Relaxed structures from a DFT study of Sc on Si's site at the Si core of the 90° Shockley partial in SiC (F-43m)

They can include metastable forms and reference structures, such as a clean host or a free molecule. Learned potentials proposed many of the starting structures, and made any amorphous part.

The defect in the dipole's cell (C288ScSi287, charge -1), relaxed in r2SCAN:
576
Lattice="15.0888 -15.1411 0.0158 16.9147 15.1411 -0.0209 0 0 12.3218" pbc="T T T"
C 8.443 -7.879 0.015
C 13.825 -7.885 0.006
Si 15.611 -7.257 0.005
C 15.646 -5.365 0.006
C 20.927 -5.379 0.008
Si 22.699 -4.785 0.024
Si 6.605 -4.693 0.014
Si 12.093 -4.718 0.004
Si 17.433 -4.736 0.003
C 22.753 -2.898 0.024
C 27.845 -2.915 0.006
C 6.536 -2.811 0.013
C 12.201 -2.836 0.005
C 17.539 -2.846 0.001
Si 2.879 -2.188 0.002
Si 14.034 -2.196 0.004
C 2.633 -0.303 0.006
C 14.311 -0.316 0.007
Si 6.066 0.36 0.018
Si 10.836 0.504 0.02
C 16.28 2.21 -0.001
C 27.269 2.159 0.002
Si 18.078 2.842 -0.005
Si 12.818 2.891 -0.001
C 18.153 4.733 0.001
C 23.549 4.684 0.027
C 12.868 4.763 0.006
Si 25.352 5.334 0.003
Si 9.343 5.397 -0.004
Si 14.628 5.376 0.003
Si 19.949 5.355 0.004
C 9.34 7.251 0.002
C 14.637 7.255 0.006
C 19.967 7.253 0.001
Si 11.104 7.855 0.021
Si 16.4 7.888 -0.001
Si 21.756 7.89 0.006
C 11.082 9.718 0.048
C 16.363 9.775 -0.005
C 21.733 9.79 -0.006
Si 12.828 10.357 0.005
Si 18.128 10.412 -0.01
Si 23.544 2.758 0.064
Si 24.523 -2.322 0.17
C 25.056 -0.498 0.604
C 26.59 -0.492 1.313
Si 8.801 0.521 1.289
C 13.055 -12.935 1.542
Si 14.821 -12.298 1.543
C 14.741 -10.407 1.545
C 20.03 -10.363 1.533
Si 11.134 -9.802 1.55
Si 16.511 -9.776 1.543
C 11.131 -7.885 1.547
C 16.493 -7.887 1.545
C 21.774 -7.872 1.545
Si 12.933 -7.255 1.548
Si 18.264 -7.254 1.543
C 18.293 -5.37 1.544
C 7.552 -5.303 1.549
Si 20.067 -4.753 1.547
Si 9.369 -4.66 1.517
Si 14.773 -4.73 1.547
C 20.15 -2.868 1.541
C 3.825 -2.812 1.55
C 14.881 -2.839 1.55
C 9.413 -2.739 1.469
Si 16.696 -2.205 1.541
Si 11.339 -2.145 1.522
C 22.172 -0.38 1.49
C 11.722 -0.298 1.542
C 16.94 -0.319 1.53
Si 13.474 0.323 1.54
Si 18.761 0.31 1.5
Si 30.177 0.312 1.503
C 3.261 2.228 1.529
C 13.643 2.216 1.54
C 18.96 2.199 1.529
C 8.437 2.344 1.5
Si 26.271 2.729 1.549
Si 15.419 2.845 1.54
Si 20.793 2.805 1.533
Si 4.983 2.905 1.514
Si 10.198 2.936 1.527
C 15.494 4.735 1.543
C 20.846 4.709 1.542
C 26.245 4.668 1.537
C 10.219 4.794 1.543
Si 6.694 5.412 1.519
Si 11.987 5.377 1.545
Si 17.273 5.367 1.54
C 17.29 7.259 1.54
C 22.667 7.252 1.548
Si 13.747 7.872 1.547
Si 19.07 7.892 1.539
C 13.713 9.75 1.548
C 19.041 9.787 1.534
Si 15.462 10.396 1.535
Si 20.822 10.435 1.532
C 15.37 12.281 1.521
Si 17.11 12.932 1.517
C 16.889 14.822 1.505
Si 23.545 -7.29 1.554
Si 7.546 -7.23 1.559
C 12.968 -5.355 1.55
C 23.542 -5.441 1.561
Si 25.291 -4.836 1.626
Si 21.924 -2.271 1.554
Si 26.965 -2.328 1.553
Si 5.611 -2.134 1.565
C 5.334 -0.251 1.612
Si 3.487 0.341 1.55
Si 22.654 5.33 1.566
C 11.989 7.243 1.557
C 25.263 -2.993 1.715
C 24.384 2.109 1.655
Si 23.92 0.233 1.868
Si 8.598 -2.107 3.04
C 9.094 -0.287 2.96
C 29.276 -0.335 3.003
Si 21.34 0.269 3.019
Si 27.403 0.265 2.96
Si 7.568 2.965 3.034
C 15.714 -12.928 3.084
Si 17.466 -12.289 3.087
C 12.052 -10.421 3.087
C 17.395 -10.403 3.085
Si 13.838 -9.784 3.086
Si 19.15 -9.761 3.082
C 8.443 -7.887 3.095
C 13.825 -7.888 3.087
C 19.131 -7.887 3.084
Si 15.611 -7.259 3.085
Si 20.894 -7.27 3.085
Si 10.238 -7.23 3.086
C 15.647 -5.368 3.086
C 20.903 -5.413 3.088
C 10.258 -5.305 3.077
Si 22.668 -4.844 3.094
Si 12.081 -4.701 3.088
Si 17.432 -4.737 3.084
Si 6.652 -4.637 3.091
C 22.676 -3.017 3.09
C 27.847 -2.903 3.1
C 12.162 -2.804 3.097
C 17.536 -2.849 3.082
C 6.645 -2.673 3.088
Si 2.864 -2.195 3.081
Si 14.018 -2.189 3.089
Si 19.325 -2.224 3.078
C 2.613 -0.308 3.07
C 14.28 -0.306 3.105
C 19.547 -0.335 3.058
Si 0.82 0.321 3.06
Si 10.868 0.342 3.078
Si 16.093 0.322 3.083
C 11.014 2.233 3.065
C 16.281 2.21 3.079
C 21.658 2.157 3.096
C 27.244 2.165 3.062
C 5.818 2.361 3.069
Si 18.082 2.839 3.073
Si 29.036 2.82 3.057
Si 12.785 2.85 3.075
C 12.845 4.733 3.085
C 18.157 4.734 3.078
C 23.546 4.681 3.127
C 7.576 4.816 3.056
Si 25.353 5.328 3.085
Si 9.341 5.4 3.077
Si 14.615 5.36 3.082
Si 19.955 5.358 3.081
C 14.628 7.243 3.085
C 9.338 7.255 3.085
C 19.976 7.263 3.079
Si 11.106 7.846 3.103
Si 16.394 7.881 3.08
Si 21.77 7.906 3.083
C 11.09 9.7 3.13
C 16.358 9.769 3.075
C 21.761 9.828 3.073
Si 12.826 10.358 3.093
Si 18.123 10.407 3.071
C 18.022 12.294 3.059
Si 14.464 12.917 3.052
Si 6.013 0.511 3.194
Si 23.533 2.758 3.184
Si 24.357 -2.347 3.267
C 23.845 -0.512 3.731
Si 8.094 0.517 4.273
C 22.306 -0.501 4.404
C 26.734 -0.379 4.545
C 13.038 -12.939 4.619
Si 14.812 -12.303 4.624
C 14.736 -10.412 4.627
C 20.027 -10.362 4.632
Si 11.152 -9.78 4.629
Si 16.507 -9.779 4.627
C 11.141 -7.872 4.626
C 16.49 -7.89 4.626
C 21.775 -7.874 4.627
Si 18.26 -7.258 4.625
Si 23.545 -7.283 4.64
Si 7.544 -7.233 4.635
Si 12.937 -7.248 4.626
C 12.972 -5.351 4.625
C 18.288 -5.377 4.625
C 23.544 -5.427 4.646
C 7.55 -5.307 4.63
Si 20.06 -4.766 4.625
Si 9.364 -4.663 4.629
Si 14.776 -4.73 4.625
C 20.137 -2.892 4.621
C 3.801 -2.833 4.618
C 14.883 -2.84 4.625
C 9.401 -2.74 4.634
Si 21.907 -2.328 4.612
Si 26.96 -2.272 4.63
Si 16.696 -2.206 4.622
Si 5.57 -2.142 4.612
C 5.153 -0.284 4.623
C 16.931 -0.32 4.621
Si 3.409 0.33 4.629
Si 13.428 0.337 4.649
Si 18.737 0.314 4.603
Si 30.15 0.308 4.564
C 3.25 2.227 4.615
C 13.631 2.22 4.624
C 18.946 2.204 4.617
C 8.434 2.327 4.562
Si 15.417 2.843 4.618
Si 20.773 2.819 4.62
Si 26.341 2.808 4.636
Si 4.975 2.909 4.62
Si 10.19 2.898 4.602
C 15.491 4.732 4.622
C 20.838 4.719 4.626
C 26.28 4.712 4.621
C 10.214 4.766 4.613
Si 22.646 5.341 4.647
Si 6.694 5.405 4.603
Si 11.981 5.367 4.627
Si 17.271 5.363 4.619
C 11.985 7.234 4.639
C 17.287 7.253 4.619
C 22.664 7.257 4.628
Si 13.745 7.865 4.627
Si 19.067 7.885 4.618
C 13.714 9.74 4.627
C 19.034 9.778 4.611
Si 15.46 10.395 4.614
Si 20.812 10.422 4.611
C 15.365 12.284 4.598
Si 17.106 12.931 4.596
C 16.877 14.823 4.571
Si 25.3 -4.827 4.684
C 25.278 -2.974 4.739
Si 11.294 -2.152 4.654
C 11.575 -0.269 4.697
C 24.558 2.143 4.74
Si 24.99 0.26 4.952
C 7.803 -0.281 5.966
Si 21.514 0.26 6.047
Si 8.309 -2.131 6.1
C 19.636 -0.338 6.1
C 29.361 -0.339 6.123
Si 6.01 0.343 6.13
Si 27.569 0.264 6.08
C 5.87 2.247 6.131
C 21.69 2.158 6.137
Si 7.578 2.936 6.109
C 7.575 4.793 6.134
C 18.022 12.293 6.139
Si 14.47 12.907 6.141
C 15.709 -12.929 6.166
Si 17.466 -12.292 6.173
C 12.055 -10.414 6.17
C 17.396 -10.402 6.167
Si 13.841 -9.781 6.169
Si 19.151 -9.75 6.169
C 8.443 -7.879 6.178
C 13.825 -7.886 6.167
C 19.137 -7.872 6.166
Si 15.611 -7.258 6.167
Si 20.905 -7.254 6.167
Si 10.241 -7.236 6.168
C 15.647 -5.366 6.166
C 20.927 -5.379 6.169
C 10.27 -5.323 6.159
Si 22.699 -4.785 6.184
Si 6.599 -4.698 6.164
Si 12.09 -4.712 6.166
Si 17.434 -4.737 6.165
C 22.753 -2.899 6.185
C 27.844 -2.917 6.167
C 6.521 -2.817 6.15
C 12.189 -2.82 6.168
C 17.541 -2.847 6.16
Si 2.864 -2.193 6.164
Si 14.03 -2.198 6.166
Si 19.337 -2.221 6.153
C 2.588 -0.31 6.17
C 14.279 -0.315 6.172
Si 0.804 0.318 6.152
Si 16.085 0.32 6.156
C 16.273 2.209 6.161
C 27.269 2.159 6.164
C 11.062 2.34 6.163
Si 18.075 2.84 6.156
Si 23.544 2.758 6.225
Si 29.047 2.83 6.153
Si 12.816 2.893 6.165
C 18.151 4.731 6.161
C 23.549 4.683 6.188
C 12.863 4.761 6.169
Si 25.352 5.334 6.165
Si 9.341 5.386 6.152
Si 14.625 5.374 6.164
Si 19.948 5.353 6.164
C 9.339 7.243 6.16
C 14.633 7.252 6.167
C 19.964 7.25 6.161
Si 11.102 7.85 6.182
Si 16.397 7.885 6.16
Si 21.754 7.886 6.165
C 11.08 9.715 6.209
C 16.359 9.771 6.155
C 21.728 9.784 6.154
Si 12.826 10.354 6.166
Si 18.123 10.407 6.151
Si 24.523 -2.323 6.33
Si 10.901 0.495 6.307
C 25.057 -0.498 6.766
Si 8.784 0.523 7.329
C 26.591 -0.493 7.475
C 9.399 -2.709 7.632
C 22.172 -0.38 7.649
C 5.234 -0.329 7.611
C 8.445 2.335 7.638
C 13.055 -12.936 7.705
Si 14.821 -12.3 7.709
C 14.741 -10.409 7.708
C 20.034 -10.38 7.691
Si 11.133 -9.802 7.712
Si 16.512 -9.778 7.709
C 11.131 -7.885 7.709
C 16.493 -7.888 7.707
C 21.775 -7.881 7.702
Si 12.933 -7.256 7.708
Si 18.264 -7.256 7.707
Si 23.544 -7.292 7.713
Si 7.544 -7.226 7.719
C 12.97 -5.358 7.707
C 18.293 -5.371 7.706
C 23.541 -5.443 7.72
C 7.547 -5.291 7.708
Si 20.067 -4.754 7.708
Si 14.775 -4.732 7.706
Si 9.364 -4.648 7.678
C 20.15 -2.868 7.701
C 3.799 -2.841 7.709
C 14.884 -2.841 7.706
Si 21.924 -2.272 7.714
Si 26.965 -2.329 7.714
Si 5.565 -2.152 7.675
Si 16.699 -2.206 7.698
Si 11.33 -2.15 7.7
C 16.947 -0.32 7.681
Si 3.486 0.326 7.7
Si 13.481 0.326 7.733
Si 18.765 0.31 7.656
Si 30.178 0.311 7.67
C 3.27 2.218 7.688
C 13.638 2.217 7.708
C 18.961 2.199 7.688
Si 26.271 2.729 7.711
Si 15.418 2.845 7.705
Si 20.794 2.805 7.693
Si 5.011 2.869 7.696
Si 10.194 2.95 7.695
C 15.492 4.733 7.704
C 20.846 4.71 7.703
C 26.244 4.668 7.699
C 10.219 4.8 7.703
Si 22.654 5.33 7.727
Si 6.695 5.398 7.678
Si 11.987 5.379 7.709
Si 17.271 5.364 7.702
C 11.988 7.244 7.719
C 17.286 7.254 7.701
C 22.667 7.253 7.708
Si 13.746 7.871 7.709
Si 19.066 7.886 7.699
C 13.712 9.749 7.709
C 19.032 9.777 7.694
Si 15.461 10.394 7.696
Si 20.81 10.42 7.692
C 15.369 12.28 7.682
Si 17.109 12.929 7.68
C 16.889 14.82 7.675
Si 25.291 -4.837 7.786
C 11.713 -0.293 7.781
C 24.384 2.109 7.816
C 25.263 -2.993 7.875
Si 23.92 0.233 8.029
C 8.874 -0.228 9.113
Si 27.404 0.265 9.122
C 15.723 -12.93 9.246
Si 17.482 -12.299 9.247
C 12.052 -10.422 9.248
C 17.4 -10.409 9.246
Si 13.839 -9.785 9.247
Si 19.16 -9.774 9.243
C 13.825 -7.889 9.247
C 19.134 -7.894 9.245
Si 15.611 -7.259 9.246
Si 20.895 -7.276 9.244
Si 10.237 -7.226 9.247
C 15.647 -5.369 9.246
C 20.903 -5.416 9.247
C 10.257 -5.297 9.236
Si 12.085 -4.709 9.245
Si 17.433 -4.737 9.245
C 12.176 -2.822 9.247
C 17.537 -2.849 9.241
C 6.622 -2.649 9.243
Si 2.868 -2.202 9.244
Si 14.03 -2.192 9.248
Si 19.326 -2.223 9.238
Si 8.567 -2.1 9.206
C 2.637 -0.316 9.239
C 19.549 -0.334 9.217
C 29.278 -0.336 9.168
Si 0.839 0.318 9.227
Si 16.116 0.321 9.237
Si 21.341 0.269 9.179
C 10.997 2.25 9.239
C 16.288 2.21 9.238
C 27.245 2.165 9.224
C 5.869 2.339 9.22
Si 18.086 2.84 9.234
Si 29.036 2.819 9.219
Si 12.783 2.851 9.247
Si 7.573 2.96 9.201
C 12.844 4.735 9.249
C 18.159 4.734 9.239
C 7.591 4.817 9.212
Si 25.353 5.331 9.246
Si 9.345 5.413 9.239
Si 14.615 5.36 9.245
Si 19.956 5.358 9.242
C 14.628 7.243 9.246
C 9.34 7.265 9.244
C 19.976 7.263 9.239
Si 16.394 7.88 9.241
Si 21.771 7.906 9.244
C 16.357 9.768 9.236
C 21.759 9.826 9.233
Si 18.122 10.405 9.232
C 18.023 12.292 9.222
Si 14.466 12.917 9.214
C 8.442 -7.881 9.256
Si 22.669 -4.845 9.254
Si 6.643 -4.626 9.25
C 22.676 -3.018 9.25
C 27.848 -2.901 9.262
C 14.325 -0.312 9.254
Sc 6.465 0.247 9.254
Si 10.825 0.363 9.314
C 21.659 2.158 9.257
Si 23.533 2.759 9.345
C 23.546 4.683 9.288
Si 11.108 7.852 9.265
C 11.092 9.704 9.291
Si 12.827 10.36 9.255
Si 24.357 -2.347 9.428
C 23.845 -0.512 9.892
C 22.305 -0.501 10.565
C 26.733 -0.379 10.706
Si 30.159 0.309 10.726
C 16.891 14.823 10.737
C 13.042 -12.938 10.78
Si 14.817 -12.304 10.783
C 14.738 -10.412 10.787
C 20.037 -10.378 10.792
Si 11.152 -9.779 10.789
Si 16.511 -9.781 10.785
C 11.141 -7.872 10.784
C 16.491 -7.891 10.786
C 21.778 -7.876 10.786
Si 18.262 -7.26 10.784
Si 23.546 -7.28 10.801
Si 7.544 -7.225 10.795
Si 12.938 -7.25 10.786
C 12.974 -5.356 10.783
C 18.288 -5.378 10.785
C 23.544 -5.425 10.807
C 7.55 -5.291 10.79
Si 20.06 -4.767 10.785
Si 25.3 -4.825 10.845
Si 14.777 -4.731 10.785
Si 9.367 -4.649 10.789
C 20.136 -2.892 10.782
C 3.802 -2.842 10.78
C 14.888 -2.842 10.785
C 9.406 -2.711 10.792
Si 21.906 -2.328 10.772
Si 26.96 -2.271 10.792
Si 11.338 -2.158 10.806
Si 16.699 -2.205 10.782
Si 5.564 -2.147 10.817
C 11.693 -0.317 10.825
C 16.943 -0.319 10.781
Si 3.491 0.328 10.778
Si 13.474 0.315 10.795
Si 18.743 0.314 10.764
C 3.275 2.22 10.772
C 13.64 2.211 10.782
C 18.95 2.205 10.778
C 8.422 2.393 10.755
Si 15.421 2.842 10.778
Si 20.775 2.82 10.781
Si 26.341 2.809 10.796
Si 5.017 2.87 10.753
Si 10.191 2.942 10.78
C 15.493 4.732 10.783
C 20.84 4.721 10.787
C 26.28 4.713 10.781
C 10.221 4.801 10.774
Si 22.648 5.343 10.809
Si 6.699 5.401 10.762
Si 11.987 5.38 10.791
Si 17.273 5.363 10.78
C 11.991 7.245 10.801
C 17.288 7.254 10.78
C 22.665 7.261 10.79
Si 13.749 7.87 10.789
Si 19.068 7.885 10.78
C 13.717 9.745 10.788
C 19.035 9.777 10.772
Si 15.463 10.398 10.775
Si 20.813 10.42 10.772
C 15.37 12.287 10.76
Si 17.112 12.932 10.758
C 25.278 -2.972 10.9
C 5.219 -0.327 10.895
Si 8.803 0.581 10.879
C 24.558 2.143 10.901
Si 24.989 0.26 11.113
C 7.827 -0.283 12.239
Si 21.513 0.26 12.21
Si 27.569 0.264 12.239
C 15.717 -12.928 12.324
Si 17.474 -12.293 12.32
C 12.056 -10.414 12.33
C 17.4 -10.402 12.325
Si 13.841 -9.78 12.329
Si 19.155 -9.752 12.318
C 19.139 -7.872 12.325
Si 20.906 -7.254 12.325
Si 10.241 -7.236 12.325
C 10.272 -5.324 12.315
Si 19.336 -2.221 12.315
Si 8.327 -2.135 12.293
C 19.635 -0.338 12.264
C 29.361 -0.339 12.281
Si 0.827 0.321 12.311
Si 16.097 0.321 12.317
C 21.69 2.159 12.298
C 5.875 2.256 12.317
C 11.068 2.358 12.312
Si 29.048 2.83 12.311
Si 7.572 2.959 12.298
C 7.576 4.811 12.307
C 18.032 12.3 12.303
Si 14.471 12.909 12.301
